{"compound": "(100)-oriented CoNiCu2 surface", "space_group": "I-4m2, tetragonal", "system": "3.5 Å film", "method": "DFT (PBEsol)", "N(E) within ~0.2 eV of EF [states/eV per atom]": 1.091, "spin polarization near the Fermi level [%]": -62.09, "largest on-site spin moment [μ_B]": 1.673}
{"compound": "ScGaAl6N8", "space_group": "F-43m, cubic", "method": "DFT (PBEsol)", "remark": "doubtful", "hole effective mass (harmonic mean over directions) [m₀]": 3.106}
{"compound": "ThSiO4", "space_group": "I41/amd", "method": "r2SCAN meta-GGA", "K0 [GPa]": 177}
{"compound": "In2GaAlP4", "space_group": "P3m1, trigonal", "experimental value": "Al0.25Ga0.25In0.5P (alloy, F-43m): band gap 2.25 eV (disordered alloy, at direct-indirect crossover composition)", "method": "DFT-LDA", "theoretical widest gap in the density of states around EF [eV]": 0.496, "theoretical ε(lowest unoccupied) − ε(highest occupied) [eV]": 0.496}
{"compound": "W3Te4S2", "system": "freestanding sheet", "method": "DFT (PBEsol)", "E_f [eV atom⁻¹]": -0.35}
{"compound": "(100)-oriented AgO4I surface", "space_group": "I-42m, tetragonal", "system": "5.2 Å film", "experimental value": "bulk AgO4I (I41/a): band gap 1.69 eV (direct)", "method": "HSE06 hybrid DFT", "theoretical VBM–CBM gap [eV]": 2.42}
{"compound": "Ge2CO2", "space_group": "I-4m2, tetragonal", "method": "r²SCAN+D3(BJ)", "V/N [Å^3/atom]": 11.7}
{"compound": "(11-20)-oriented GaAlBi2 surface", "space_group": "P3m1, trigonal", "system": "8.9 Å film", "method": "SevenNet-l3i5 (machine-learned potential)", "surface energy γ [J/m2]": 0.31}
{"compound": "cubic BaCl2", "space_group": "Fm-3m", "system": "(110) surface, 15.5 Å film", "method": "r2SCAN meta-GGA", "electron affinity χ [eV]": 0.95}
{"compound": "(001)-oriented Pt surface", "space_group": "Fm-3m, cubic", "system": "9.9 Å film", "experimental value": "Pt (Fm-3m): mean surface energy 2.28 J/m² (at the melting point)", "method": "MACE-MPA-0 (machine-learned potential)", "surface energy γ [J/m2]": 2.04}
{"compound": "(110)-oriented HfNiSn half-Heusler surface", "system": "6.5 Å film", "method": "PW91", "remark": "doubtful: it includes the strain energy of another functional's geometry", "surface energy γ [J/m2]": 2.03}
{"compound": "(100)-oriented Hf4PtCd surface", "space_group": "C2/m, monoclinic", "system": "5.8 Å film", "method": "DFT (PBE)", "work function [eV]": 3.85}
{"compound": "CuSn4", "space_group": "Ccce", "system": "(110) surface, 5.5 Å film", "method": "DFT (PBEsol)", "work function [eV]": 4.35}
{"compound": "Sn2Se3S", "space_group": "R-3m, rhombohedral", "method": "DFT-LDA", "remark": "doubtful: the gap is so narrow that the bands may be inverted", "electron effective mass [m₀]": 0.28}
{"compound": "IrNiSi2", "space_group": "Pmm2", "method": "SevenNet-0 (machine-learned potential)", "min. optical phonon freq. at Γ (imag. as negative) [cm^-1]": 109.9}
{"compound": "anti-K2NiF4-type Ca4Bi2O", "system": "Te atom occupying a Bi lattice site (Te_Bi), 10% Te", "method": "PBE+D3(BJ)", "theoretical widest gap in the density of states around EF [eV]": 0.863, "theoretical ε(lowest unoccupied) − ε(highest occupied) [eV]": 0.000}